{"compound": "Bi3Ti13", "space_group": "Amm2, #38", "method": "r²SCAN", "average QTAIM charge of Ti [e]": 0.32, "average QTAIM charge of Bi [e]": -1.40}
{"compound": "ZrInAl", "space_group": "I41/amd", "method": "r²SCAN", "intraband plasma frequency [eV]": 3.43, "vF,rms [×10⁵ m/s]": 5.83, "product of resistivity and mean free path [×10⁻¹⁶ Ω m²]": 25.2, "minimum plasma energy ħω_p [eV]": 2.98, "max. plasma freq. [eV]": 3.63, "ρ0λ along the best axis [×10⁻¹⁶ Ω m²]": 21.9}
{"compound": "RuZnCa2O6", "space_group": "C2/m, #12", "method": "r²SCAN", "bulk modulus [GPa]": 153}
{"compound": "Zn3Ba4Si5", "space_group": "P-6m2, #187", "method": "r²SCAN", "CIE L*": 66, "CIELAB red-green coordinate a*": 5, "color parameter b*": -5, "CIELAB chroma": 7}